DFT results

A neutral W-on-Te antisite (W<sub>Te</sub>) (site 3 of 3) in monoclinic ordered W<sub>0.75</sub>Mo<sub>0.25</sub>S<sub>1.25</sub>Te<sub>0.75</sub> (Cm, monoclinic) (24-atom supercell) was studied in r²SCAN+D3(BJ)-ATM (remark: doubtful: the moment doesn't fit the electron count, so bands are partly filled on this k-mesh), where its total spin magnetic moment of the cell equals 1.793 μB and its maximum site-projected spin moment equals 0.835 μB.

A substitutional C impurity at the N site (C<sub>N</sub>) (site 2 of 4) in rhombohedral scandium gallium aluminum nitride (ScGa<sub>3</sub>Al<sub>2</sub>N<sub>6</sub>) (R3, rhombohedral) (1 of 24 replaced) was studied in MGGAC, where its total spin magnetic moment of the cell equals 0.998 μB and its maximum site-projected spin moment equals 0.290 μB.